Simulation summary

Q: What does r2SCAN+rVV10 give for a neutral Y atom on Ga's site in hydrogen-terminated GaN(000-1) surface (θ(H) = 3/4, in-plane cell area 1.05 nm²)?
A: The Bader atomic charge of Y in layer 2 is 2.03 e and the QTAIM charge of the Y atom in the sixth atomic layer is 1.99 e.